DFT results

formula & symmetry & theory & result \\
\hline
AgGa6 & P4/mmm & r²SCAN & Ag 4d electron count per atom (filled states) 9.7; centre of gravity of the occupied Ag 4d states with respect to the Fermi energy -5.55 eV; Ga 4s electron count per atom (filled states) 1.2; centre of gravity of the occupied Ga 4s states with respect to the Fermi energy -5.80 eV; Ga 4p electron count per atom (filled states) 1.9; centre of gravity of the occupied Ga 4p states with respect to the Fermi energy -4.23 eV \\
monoclinic Ba2CdUS6 & C2/m, no. 12 & r2SCAN+rVV10 & principal component of the electric field gradient at the barium site -5.21 ×10²¹ V/m²; EFG asymmetry (Ba) 0.72; unsigned quadrupole coupling constant (QCC) of Ba 29.7 MHz; Ba NQR frequency ν_NQR (highest line) 16.1 MHz; principal component of the electric field gradient at the cadmium site 1.81 ×10²¹ V/m²; EFG asymmetry (Cd) 0.44 \\
trigonal SnSb11 & P3m1, no. 156 & r2SCAN+rVV10 & modulus of elasticity in shear 22.3 GPa; E-modulus 56.1 GPa; negative ratio of transverse to axial strain 0.26; density 6.63 g cm⁻³; hydrostatic bulk modulus 34.4 GPa; universal anisotropy factor A_U 1.3 \\
orthorhombic SrLa4As5 & Immm, no. 71 & r2SCAN+rVV10 & bulk modulus 64 GPa \\
tetragonal La6YAl & P4/mmm, no. 123 & r²SCAN & avg. Bader charge (La) 0.25 e; avg. Bader charge (Y) 0.05 e; avg. Bader charge (Al) -1.53 e \\
tetragonal Na2SnGeO5 & P4/nmm, no. 129 & r²SCAN & r2SCAN band gap without spin-orbit coupling 2.66 eV \\
triclinic copper nitrate & P-1, no. 2 & r2SCAN+rVV10 & bulk modulus 37 GPa \\
tetragonal MnPd4Pt4 & I4/mmm, no. 139 & r²SCAN & mean imaginary part of the interband dielectric function from 800 to 2500 nm 53 \\